DFT results

With r2SCAN, we obtain for β-tellurium trioxide (biaxially strained by -3% in the (0001) plane) (remark: doubtful: two programs disagree under PBEsol) a mean in-plane stress (negative in compression) of -5.347 GPa.
Calculations on Hg<sub>3</sub>ZnS<sub>3</sub>Se (Pm) with HSE06 yield a mean Hg–neighbor distance (4 nearest neighbors) of 2.582 Å.